DFT results

Ir(cyclo[C(CHCH3)CHCHCHCH])(cod)* dissociation on Ir(211) (yielding Ir(cod)* + cyclo[C(CHCH3)CHCHCHCH]*), cod: 1,5-cyclooctadiene
functional: harmonic transition-state theory on optB88-vdW//rev-vdW-DF2
remark: the same calculation in rev-vdW-DF2 missed its lab check on barriers
base-10 logarithm of the per-site reverse rate constant in s⁻¹ at 300 °C and unit coverages: -2.5

dissociation step H2(a) → 2 H(a) over Ru(0001) with an adlayer of 5.9 CO per nm², surface cell area 1.02 nm²
functional: harmonic transition-state theory on rev-vdW-DF2
remark: this method missed its lab check on clean surfaces' barriers
base-10 logarithm of the per-site reverse rate constant in s⁻¹ at 300 °C and unit coverages: 7.0
log10 of the probability of reaction per impinging gas molecule at 300 °C, provided the layer does not block it: 0.0